Simulation summary

| formula | symmetry | functional | remark | formation energy from the elements [eV per atom] |
|---|---|---|---|---|
| Be2SnGeSb2As2 | C2 | PBEsol | - | 0.0 |
| Sb4Se3Te3 | Cm | PET-OMat-S+D3(BJ) (machine-learned potential) | - | -0.2 |
| InGaAl2P2Sb2 | P2 | LDA | doubtful: it includes the strain energy of another functional's geometry | -0.2 |
| MgCdZnTe3 | R3m | HSE06 | - | -0.7 |
| Zr3SSeTe4 | P3m1 | rev-vdW-DF2 | - | -1.1 |
| PbRuTeO6 | P312 | PBEsol | - | -1.1 |
| LaPtIn3 | I4mm | rVV10 | doubtful: it includes the strain energy of another functional's geometry | -0.5 |
| ZrTi2AgIn2 | I4/mmm | r²SCAN+SOC | - | -0.2 |
| ordered WS1.25Se0.75 | Pm | BEEF-vdW | doubtful: it relaxed to a cell whose proportions differ from the given one's by over 8% | -0.6 |
| ordered PbSe1.5S0.5 | Fmm2 | r²SCAN | - | -0.4 |
| ZrSn3O8 | I-42m | MS-PBEl | - | -1.9 |
| Cu2Al3 | P-3m1 | PBEsol | - | -0.2 |